Calculated properties

compound  space group  case  measured  method  remark  surface energy [J m⁻²]
WRuO4  Cmmm  (100) surface, 6.8 Å film  -  DFT-PBE  doubtful: it includes the strain energy of another functional's geometry  1.06
elemental iron  Fm-3m  (001) surface, 18.7 Å film  Fe (δ, Im-3m): mean surface energy 1.91 J/m² (at melting point, in argon, zero creep)  r²SCAN+rVV10  doubtful: it includes the strain energy of another functional's geometry  4.05
ZrSiSe  P4/nmm  (101) surface, 13.2 Å film  -  DFT (LDA)  doubtful: it includes the strain energy of another functional's geometry  1.74
Ga4AlAs4Sb  Cm  (010) surface, 8.1 Å film  -  r²SCAN+rVV10  doubtful: it includes the strain energy of another functional's geometry  0.81
Li5TlIn  R3m  (11-20) surface, 4.6 Å film  -  DFT (LDA)  -  0.72
TaWN2  P-6m2  (11-20) surface, 5.8 Å film  -  DFT (LDA)  doubtful: it includes the strain energy of another functional's geometry  2.88
wulfenite (lead molybdenum oxide)  -  (001) surface, 12.0 Å film  -  WC  doubtful: it includes the strain energy of another functional's geometry  0.25
B27 iron monoboride  -  (001) surface, 7.9 Å film  -  DFT-PBE  doubtful: it includes the strain energy of another functional's geometry  2.63